Simulation summary

InSb4Te7 (space group P-3m1) by r²SCAN+rVV10, for the best-conducting or the mean polarisation -> interband onset energy (interband ε₂ = 1, best-conducting or average polarisation) 0.33 eV
InSn2Te3 (space group P-3m1, trigonal) by r²SCAN, for the best-conducting or the mean polarisation -> interband onset energy (interband ε₂ = 1, best-conducting or average polarisation) 0.33 eV
TaWSe4 (space group P-6m2, hexagonal) by r²SCAN, for the best-conducting or the mean polarisation -> interband onset energy (interband ε₂ = 1, best-conducting or average polarisation) 0.75 eV, first plasmon energy E_p (best-conducting or mean polarisation) 0.63 eV
La2CCl (space group R-3m) by r²SCAN, for the best-conducting or the mean polarisation -> interband onset energy (interband ε₂ = 1, best-conducting or average polarisation) 0.40 eV
Sr2BiO4 (space group Pbam) by r²SCAN, for the best-conducting or the mean polarisation -> interband onset energy (interband ε₂ = 1, best-conducting or average polarisation) 2.27 eV, first plasmon energy E_p (best-conducting or mean polarisation) 1.12 eV
La4Al3O10 (space group I4/mmm, tetragonal) by r²SCAN+rVV10, for the best-conducting or the mean polarisation -> interband onset energy (interband ε₂ = 1, best-conducting or average polarisation) 0.83 eV, first plasmon energy E_p (best-conducting or mean polarisation) 0.72 eV
Heusler Cu2ZrAl by r²SCAN, for the best-conducting or the mean polarisation -> interband onset energy (interband ε₂ = 1, best-conducting or average polarisation) 0.58 eV
HgSbP (space group R3m) by r²SCAN, for the best-conducting or the mean polarisation -> interband onset energy (interband ε₂ = 1, best-conducting or average polarisation) 1.13 eV, first plasmon energy E_p (best-conducting or mean polarisation) 0.54 eV
TmCu2Ge2 (space group I4/mmm, tetragonal), wavelength: 710, thickness: 10 by r²SCAN, for the best-conducting or the mean polarisation -> interband onset energy (interband ε₂ = 1, best-conducting or average polarisation) 0.37 eV
LaSc2O4 (space group Cmcm) by r²SCAN, for the best-conducting or the mean polarisation -> interband onset energy (interband ε₂ = 1, best-conducting or average polarisation) 0.48 eV, first plasmon energy E_p (best-conducting or mean polarisation) 1.95 eV
NbWSe4 (space group P-6m2, hexagonal) by r²SCAN, for the best-conducting or the mean polarisation -> interband onset energy (interband ε₂ = 1, best-conducting or average polarisation) 0.62 eV, first plasmon energy E_p (best-conducting or mean polarisation) 0.59 eV
CaIn2Sb2 (space group P6_3/mmc, hexagonal) by r²SCAN+rVV10, for the best-conducting or the mean polarisation -> interband onset energy (interband ε₂ = 1, best-conducting or average polarisation) 1.06 eV
Ru2CrSn (space group Fm-3m, cubic) by r²SCAN, for the best-conducting or the mean polarisation -> interband onset energy (interband ε₂ = 1, best-conducting or average polarisation) 0.52 eV
SnAsTe3 (space group R3m, rhombohedral), wavelength: 633, thickness: 10 by r²SCAN, for the best-conducting or the mean polarisation -> interband onset energy (interband ε₂ = 1, best-conducting or average polarisation) 0.36 eV
CaCuP (space group P6_3/mmc, hexagonal), wavelength: 827, thickness: 10 by r²SCAN, for the best-conducting or the mean polarisation -> interband onset energy (interband ε₂ = 1, best-conducting or average polarisation) 1.80 eV
RbHf2Se6 (space group Immm, orthorhombic), wavelength: 633, thickness: 10 by r²SCAN+rVV10, for the best-conducting or the mean polarisation -> interband onset energy (interband ε₂ = 1, best-conducting or average polarisation) 1.51 eV
InSb2Te4 (space group R-3m, rhombohedral), wavelength: 350, thickness: 10 by r²SCAN+rVV10, for the best-conducting or the mean polarisation -> interband onset energy (interband ε₂ = 1, best-conducting or average polarisation) 0.33 eV
NbMoSe4 (space group P-6m2, hexagonal) by r²SCAN, for the best-conducting or the mean polarisation -> interband onset energy (interband ε₂ = 1, best-conducting or average polarisation) 0.76 eV, first plasmon energy E_p (best-conducting or mean polarisation) 0.59 eV
Sb3SiSe6 (space group R3), wavelength: 1400, thickness: 10 by r²SCAN, for the best-conducting or the mean polarisation -> interband onset energy (interband ε₂ = 1, best-conducting or average polarisation) 0.69 eV
In3Te2Se2 (space group C2/m, monoclinic) by r²SCAN+rVV10, for the best-conducting or the mean polarisation -> interband onset energy (interband ε₂ = 1, best-conducting or average polarisation) 0.39 eV
Sc2CO (space group R-3m, rhombohedral) by r²SCAN, for the best-conducting or the mean polarisation -> interband onset energy (interband ε₂ = 1, best-conducting or average polarisation) 0.46 eV
L10 MnPt by r²SCAN, for the best-conducting or the mean polarisation -> interband onset energy (interband ε₂ = 1, best-conducting or average polarisation) 0.43 eV
γ''-NbNi3 (space group I4/mmm, tetragonal) by r²SCAN, for the best-conducting or the mean polarisation -> interband onset energy (interband ε₂ = 1, best-conducting or average polarisation) 0.44 eV
Er3InN (space group Pm-3m, cubic) by r²SCAN, for the best-conducting or the mean polarisation -> interband onset energy (interband ε₂ = 1, best-conducting or average polarisation) 1.16 eV, first plasmon energy E_p (best-conducting or mean polarisation) 0.76 eV